First-principles data

ZrWMo2Se2Te6 (Pm) was studied in r²SCAN+rVV10, where its calculated band gap equals 0.00 eV. Within PW91, TiNbAlC (P-6m2) (+0.5% biaxial strain in the (0001) plane) is found to have a calculated band gap of 0.00 eV. Within WC, lead zirconate (PbZrO₃) (Amm2, No. 38) is found to have a calculated band gap of 2.59 eV. Within rev-vdW-DF2, cubic diamond (carbon) is found to have a calculated band gap of 4.50 eV. Experiment gives C (Fd-3m) a band gap of 5.4 eV (diamond, 298 K). ordered Ba₀.₅Sr₀.₅HfO₃ (P4/mmm, No. 123) (applied [001]–[110] shear of +2.25%) was studied in LDA, where its calculated band gap equals 3.38 eV. Within PBEsol, WCoGe (P-62m, No. 189) (spin polarization neglected) is found to have a calculated band gap of 0.00 eV. ordered Si₀.₅Sn₀.₅ (F-43m, No. 216) was studied in PBE, where its calculated band gap equals 0.39 eV. Within WC, AgAsS (Pnma) (on the lattice of CuAsS) is found to have a calculated band gap of 0.17 eV. W2MoO9 (Cmmm) (+1% biaxial strain in the (010) plane) was studied in HSE06@PBE, where its calculated band gap equals 1.81 eV. BaSrZrSnO₆ (F-43m, No. 216) ([001] axis strained uniaxially by -1.5%) was studied in revPBE, where its calculated band gap equals 4.40 eV. Within RPBE, Hf2NbO6 (P-3m1) (+0.75% uniaxial strain along [1-100]) is found to have a calculated band gap of 0.00 eV. TiRuIrAl (P4mm, No. 99) (at a pressure of 3 GPa) was studied in PBE, where its calculated band gap equals 0.00 eV. AlBNP (P3m1, No. 156) (+2% biaxial strain parallel to (0001)) was studied in GW (G0W0 from PBE), where its calculated band gap equals 2.15 eV. Within PBEsol, In₆WO₁₂ (R-3, No. 148) ([1-100] axis strained uniaxially by +1%) is found to have a calculated band gap of 2.05 eV. half-Heusler TmNiBi was studied in PBEsol, where its calculated band gap equals 0.00 eV. Sr2BiTaO6 (P21/c) was studied in vdW-DF-C09, where its calculated band gap equals 0.00 eV.